First-principles data

K₄FeOsRu₂O₁₂ (space group #160) by r2SCAN meta-GGA (remark: doubtful) => net magnetization 0.5 μB/atom